r2SCAN meta-GGA run on La3AuIn2 in P4/mmm finished: interband ε2 (3 eV) = 8.6, interband ε2 (5 eV) = 7.0
r2SCAN meta-GGA run on rock-salt ErS finished: permittivity at 633 nm (ε1) = -9.1, permittivity at 633 nm (ε2) = 1.9
r2SCAN meta-GGA run on Pt4Sn5 in P63/mmc finished: permittivity at 633 nm (ε1) = -2.6, permittivity at 633 nm (ε2) = 15
r2SCAN meta-GGA run on Ti4RhIr2 in R-3m finished: interband ε2 (3 eV) = 23, interband ε2 (5 eV) = 13